{"formula": "a free-standing (111) film of 8 cation layers cut from polar orthorhombic (Pca21) ZrO2", "case": "polar axis c, with 4 H2O taken up on each face per 46 Å² cell", "xc": "PBEsol on r2SCAN+rVV10 geometries", "remark": "not checked against measurements", "total energy of the corresponding bulk phase relative to the bulk m-phase (P21/c) [meV per cation]": 52.3}
{"formula": "low-density a-InGaZnO4 model with ρ = 5.24 g·cm⁻³", "case": "In atom (bonded to 5 O; 3.07 Å from the defect) at interstitial H (charge -1; as a hydroxyl; nearest metals Ga at 2.4 Å, Zn at 2.5 Å, Ga at 2.6 Å, Zn at 2.6 Å and Zn at 3.0 Å)", "xc": "r²SCAN", "remark": "not checked against measurements; a learned potential made the glass; metals trap two of the electrons, and in HSE06 such forms are almost never as stable as charge +1; includes a lasting rearrangement of the glass; without the cell's charged background, about 0.2 eV higher per unit of positive charge; with the core hole its sign may differ", "initial-state In 1s core-level binding energy shift relative to the In average in the defect-free film [eV]": -0.23, "In 1s BE shift (initial state only, same atom, defective minus pristine) [eV]": 0.13}
{"formula": "substrate-free Hf0.5Zr0.5O2 film 6 cation layers thick, cut parallel to the (100) plane of the monoclinic P21/c crystal", "case": "Hf and Zr occupying alternate planes, 2×1 surface unit cell, adsorbate-free", "xc": "r2SCAN+rVV10", "remark": "the same calculation in HSE06 missed its lab check; the k-mesh can miss a band edge", "ionization energy from the bulk VBM averaged over both surfaces [eV]": 7.83}
{"formula": "gas-phase reaction [Bi(OEt)3]2 → 2 Bi(OEt)3", "xc": "a collision-limit estimate on r2SCAN-D4//PBE0-D3(BJ)", "remark": "not checked against measurements", "maximum possible log10 k∞ at 200 °C, k∞ in s⁻¹": 11.5}
{"formula": "the gas-phase dissociative ionization e⁻ + SiClBr → SiCl + Br⁺ + 2 e⁻", "xc": "ωB97M-V//ωB97X-D3(BJ)", "remark": "not checked against measurements", "reaction threshold energy from thermochemistry at 0 K [eV]": 15.46}
{"formula": "gas-phase dissociative electron attachment e⁻ + Ge(allyl)Cl3 → GeCl3⁻ + allyl", "xc": "PBE0-D3(BJ)//ωB97X-D3(BJ)", "remark": "not checked against measurements", "reaction threshold energy from thermochemistry at 0 K [eV]": -1.20}
{"formula": "interstitial H in amorphous In-Ga-Zn oxide (In:Ga:Zn = 5:1:6)", "case": "charge 0, with H bonded to Zn at 1.67 Å, Zn at 1.73 Å, and 2.38 Å from the nearest O", "xc": "r²SCAN", "remark": "a learned potential made the glass", "Bader charge of H [e]": -0.20}
{"formula": "gaseous GeFCl", "case": "name: chlorofluorogermylene", "xc": "r2SCAN-D4//ωB97X-D3(BJ)", "remark": "this method's mean absolute error is over its lab check's limit", "ionisation energy (vertical) [eV]": 10.86}
{"formula": "gas-phase protolysis IrCp(CO)2 + HCl → IrCl(CO)2 + CpH", "xc": "transition-state theory with Eckart tunneling on ωB97M-V//ωB97X-D3(BJ)", "remark": "this method missed its lab check on rates; a lower saddle may exist", "log10 of the bimolecular rate constant in cm³/(molecule·s) at 100 °C (high-pressure limit)": -32.9, "log10 of the bimolecular rate constant in cm³/(molecule·s) at 200 °C (high-pressure limit)": -28.8, "log10 of the bimolecular rate constant in cm³/(molecule·s) at 300 °C (high-pressure limit)": -26.1, "log10 of the bimolecular rate constant in cm³/(molecule·s) at 400 °C (high-pressure limit)": -24.2}
{"formula": "Sc/Ta co-doped tetragonal Hf0.5Zr0.5O2 (P42/nmc) with 3.12% Sc and 3.12% Ta on the cation sites", "case": "zero stress, one Hf15Zr15ScTaO64 special quasirandom structure (SQS)", "xc": "r²SCAN", "remark": "not checked against measurements", "short lattice constant of the pseudocubic cell [Å]": 5.070, "intermediate pseudocubic lattice parameter [Å]": 5.071, "longest pseudocubic lattice parameter [Å]": 5.214}
{"formula": "a-Si3N4 with 4.3 NH2/nm² and 4.3 NH/nm²", "case": "reaction N-H* + Ru(PhEt)(Et-chd) → N-Ru(PhEt)(Et-chd·H)* (Ru(PhEt)(Et-chd) = (1-ethyl-1,4-cyclohexadiene)(ethylbenzene)ruthenium), 1.16 nm² supercell", "xc": "rev-vdW-DF2//r2SCAN+rVV10", "remark": "not checked against measurements; its edge-sharing tetrahedra may be unusually reactive; one patch of a glass that a learned potential made; the path runs on past a lower product; the slab has a lower form", "final-state energy with products adsorbed, relative to reactants at infinite separation [eV]": 0.78}
{"formula": "amorphous HfO2 with 6.7 OH/nm²", "case": "reaction Hf(NMe2)4 → HfC8H24N4(H)* (in which the surface's O-H bond parts, with what it took from the surface in brackets; Hf(NMe2)4 = tetrakis(dimethylamido)hafnium) at a full inhibitor layer of 1,3-dimethylimidazol-2-ylidene (bound by IMe + H* → C5H9N2*; 0.8 per nm²), 1.19 nm² supercell", "xc": "ωB97M-V//r2SCAN+rVV10", "remark": "not checked against measurements; crowded by its periodic images; one patch of a glass that a learned potential made", "activation barrier from the adsorbed state [eV]": 1.13}
{"formula": "Mo3Al", "sg": "Pm-3n", "case": "Al on Mo's site paired with one Mo vacancy", "xc": "PBEsol + transition-state theory with r2SCAN vibrations", "remark": "the same calculation in r2SCAN missed its lab check on diffusion in compounds", "log10 of the defect diffusion coefficient in cm²/s at 300 °C": -30.0}
{"formula": "transition state in the aqueous cleavage of the Sc-O bond of Sc(OH)F(H2O)-OSc(OH)2(H2O) (a cluster model of Sc2O3) by acid hydrolysis with H3O⁺", "case": "3 further explicit waters, etchant at 1 mol/L, hydrolysis; at this point: Sc-O breaks", "xc": "B3LYP-D4/C-PCM", "Sc–O distance to the leaving group [Å]": 2.997, "imag. freq. (abs. value) [cm⁻¹]": 99}
{"formula": "rutile TiO2 with 2 Y_Ti and 1 V_O per 8-f.u. cell", "case": "lowest-energy configuration found, (101) film coherently strained to MoO2, space group P1, ideal rutile axes", "xc": "LDA", "remark": "not checked against measurements; undoped rutile TiO2 comes out much too soft; includes local shifts around the defects", "average a-axis polar displacement of titanium atoms [Å]": 0.075, "average polar shift of Ti in the b direction [Å]": 0.081, "average Ti polar off-centering along c [Å]": 0.000, "ionic polarisation using formal charges [μC/cm²]": 9.5}
{"formula": "amorphous In-Ga oxide (In:Ga = 1:5)", "case": "Ga atom (bonded to 4 O; 3.48 Å from the defect) at an O vacancy holding one H (charge -1; as H on metal; the missing O was bonded to 1 In and 2 Ga; nearest metals Ga at 1.9 Å, In at 2.0 Å, Ga at 2.4 Å, Ga at 3.4 Å and Ga at 3.6 Å)", "xc": "r²SCAN", "remark": "such values missed their lab check; a learned potential made the glass; metals trap two of the electrons, and in HSE06 such forms are almost never as stable as charge +1", "C_Q(⁷¹Ga) [MHz]": -21.9, "asymmetry parameter η of the electric field gradient tensor": 0.78}
{"formula": "a 5-atom Bi cluster on Ru(0001), with a quarter layer of O in hcp hollows (2×2)", "case": "unreacted with the surface", "xc": "RPBE", "remark": "the same calculation in r2SCAN+rVV10 missed its lab check; a larger cell may hold a lower, longer shape", "energy of the heaped or upright form less the flat-lying form [eV]": 1.07}
{"formula": "tetragonal rutile SnO2", "case": "Mo_Sn center", "xc": "DD-RSH-CAM", "remark": "a further charge may be stable", "most positive stable charge state [e]": 2, "lowest thermodynamically stable charge state [e]": 0.00}
{"formula": "gas-phase reaction SnH3(SiMe3) → SnH2 + SiHMe3", "xc": "PBE0-D3(BJ)", "remark": "not checked against measurements", "ΔH‡ (298 K), one step [kJ/mol]": 119.5, "entropy change from reactants to transition state at 298 K and 1 bar, one step [J/(mol K)]": -3}
{"formula": "the aqueous cleavage of the Si-N bond of Si(OH)2F-NHSiH3 (a cluster model of silicon nitride) by OH⁻", "case": "3 further explicit waters, etchant at 1 mol/L, associative path", "xc": "ωB97M-V/C-PCM//B3LYP-D4", "remark": "this method missed its lab check; ωB97M-V's Si-N barriers are far below those from measured etch rates", "ΔG‡ at 25 °C (maximum rise in G from the reactants or any prior minimum) [kJ/mol]": 42.1, "log10 of the per-bond transition state theory rate in s⁻¹ at 25 °C in 1 M etchant": 5.4}
{"formula": "2L α-In2Se3 (tetrahedral sides inward, AcBbA/BcCaB → AcBbA/CaAbC sliding)", "case": "out-of-plane pressure of 4 GPa, stacking labeled bottom to top, anions in uppercase", "xc": "LDA", "remark": "not checked against measurements; a layer's own planes slip at some shifts, so it may keep its form only by symmetry", "lattice constant (fixed at the monolayer value) [Å]": 3.982, "Δ(V_vac,top − V_vac,bottom) [mV]": 45.7, "2D switchable OOP polarization (half the absolute change in dipole moment per area) [pC/m]": 0.202}
{"formula": "isolated Nb atom on free-standing monolayer h-BN with a four-atom hole (one N and its 3 neighbours) passivated by one H on each of its 6 rim atoms", "xc": "r2SCAN+rVV10", "remark": "not checked against measurements; a trap on the path costs more to leave; assumes that the spin changes freely", "activation energy for penetration of the sheet from the site where it lands [eV]": 0.93}
{"formula": "H-covered TiN(100) at a coverage of 5.6 H atoms/nm², starting from the clean surface", "case": "0.71 nm² surface cell", "xc": "r2SCAN+rVV10", "remark": "a rebuilt layer, which a real surface needn't reach; from a provisional projection", "ICOHP(H-N), mean for added H bonded to 1 N [eV]": -9.04, "mean H-N bond order (ICOBI) for added H bonded to 1 N": 0.86}
{"formula": "diamond cubic Si", "sg": "Fd-3m", "case": "interstitial Hf, charge 0, spin 1, about C3v symmetry, nucleus: Si with 4 Si at 2.31 to 2.36 Å, 4.83 Å from the atom with the most spin, mean of 3 alike", "xc": "r2SCAN on HSE06 geometries", "remark": "the ground state is unsure; sensitive to the k-mesh; the isotropic part lacks core polarization", "Si-29 contact hyperfine constant [MHz]": -13.7, "anisotropic HF interaction constant b for ²⁹Si (defined by A∥ = a + 2b) [MHz]": -0.44}
{"formula": "Ta(CH3OH)(CH3O)(NH) on N-terminated ε-TaN(10-11)", "xc": "rev-vdW-DF2", "net charge of the adsorbed species by Bader analysis [e]": -0.19, "work function change upon adsorption at one adsorbate per 1.12 nm² [eV]": -1.25, "highest-frequency harmonic mode of the adsorbate [cm⁻¹]": 3321}
{"formula": "Al–NCO bond cleavage in gas-phase Al(NCO)", "xc": "ωB97M-V//ωB97X-D3(BJ)", "remark": "not checked against measurements", "bond strength (BDE, 0 K) [eV]": 5.35}
{"formula": "bimolecular gas-phase exchange VOCl3 + Zn(C2H5)2 → VO(C2H5)Cl2 + Zn(C2H5)Cl", "xc": "transition-state theory with Eckart tunneling on PW6B95-D3(BJ)//ωB97X-D3(BJ)", "remark": "not checked against measurements", "log10 of the bimolecular rate constant in cm³/(molecule·s) at 100 °C (high-pressure limit)": -16.6, "log10 of the bimolecular rate constant in cm³/(molecule·s) at 200 °C (high-pressure limit)": -16.4, "log10 of the bimolecular rate constant in cm³/(molecule·s) at 300 °C (high-pressure limit)": -16.2, "log10 of the bimolecular rate constant in cm³/(molecule·s) at 400 °C (high-pressure limit)": -16.1}
{"formula": "elementary step HCOOH* → CHOH* + O* on F-covered Mo(110) with 10.7 preadsorbed F atoms per nm²", "case": "surface cell area 1.12 nm²", "xc": "harmonic transition-state theory on rev-vdW-DF2", "remark": "this method missed its lab check on clean surfaces' barriers; the layer has a lower arrangement that the search missed; the layer rearranges into a higher form than its reference, and a lower one may exist; the barrier may be far too high, as the top wasn't joined to the reactant; any barrier to entering the layer is left out; no saddle, as the path falls straight to the products", "log10(reaction probability per collision from the gas) at 300 °C, site blocking by the layer ignored": 0.0}
{"formula": "TiCl4* + AlH3* ⟶ AlH3Cl* + TiCl3* step at the Al-terminated γ-TiAl (110) slab", "xc": "rev-vdW-DF2", "remark": "this method missed its lab check", "ΔE‡ from the separately adsorbed reactants [eV]": 0.42}
{"formula": "gas-phase dissociative electron attachment e⁻ + GaH3(OMe2) → GaH2(OMe2) + H⁻", "xc": "r2SCAN-D4//ωB97X-D3(BJ)", "remark": "not checked against measurements", "reaction threshold energy from thermochemistry at 0 K [eV]": 2.74}
{"formula": "ZrO2 (Pca2₁) doped with C at 3.12% of the cation sublattice", "case": "zero stress, one Zr31CO64 special quasirandom structure (SQS)", "xc": "r2SCAN+rVV10", "remark": "not checked against measurements", "cell parameter a [Å]": 5.269, "cell parameter b [Å]": 5.066, "unit-cell dimension along the c axis [Å]": 5.085}
{"formula": "scission of CH4* into CH3* and H* on the (011) face of PtSi terminated by Si (axes b < a < c)", "xc": "harmonic transition-state theory on r2SCAN+rVV10//rev-vdW-DF2", "remark": "the same calculation in rev-vdW-DF2 missed its lab check on barriers", "base-10 logarithm of the forward reaction rate constant in s⁻¹ at 200 °C": -0.2, "base-10 logarithm of the forward reaction rate constant in s⁻¹ at 300 °C": 1.6, "base-10 logarithm of the forward reaction rate constant in s⁻¹ at 400 °C": 2.9, "log10(k_rev/s⁻¹) at 300 °C, per site at unit coverages": -8.6, "reactive sticking coefficient at 300 °C (log10)": -9.9}